Simulation summary

## Hf<sub>2</sub>ZrTaS<sub>8</sub> (hafnium zirconium tantalum sulfide) (C2/m)
r2SCAN+D3(BJ) results
ΔH<sub>f</sub>: -1.70 eV per atom

## MgHfBi intermetallic (I4/mmm)
MACE-MPA-0 (machine-learned potential) results
ΔH<sub>f</sub>: -0.18 eV per atom

## Mg<sub>2</sub>ZnO<sub>3</sub> (magnesium zinc oxide) (Cmc2<sub>1</sub>)
DFT (r2SCAN) results
ΔH<sub>f</sub>: -2.51 eV per atom

## CsNaPtAs<sub>2</sub> (cesium sodium platinum arsenide) (Cmcm)
hybrid DFT (HSE06) results
ΔH<sub>f</sub>: -0.61 eV per atom

## Ga<sub>6</sub>Al<sub>2</sub>P<sub>5</sub>Sb<sub>3</sub> (R3m)
optPBE-vdW results
ΔH<sub>f</sub>: -0.28 eV per atom

## Sc<sub>2</sub>SeS (R3m)
hybrid DFT (HSE06) results
remark: doubtful: it includes the strain energy of another functional's geometry
ΔH<sub>f</sub>: -1.94 eV per atom

## ScNbGe (scandium niobium germanide) (I4/mmm)
WC results
remark: doubtful: it includes the strain energy of another functional's geometry
ΔH<sub>f</sub>: -0.68 eV per atom

## ThNCl (P4/nmm)
DFT (PBEsol) results
ΔH<sub>f</sub>: -2.22 eV per atom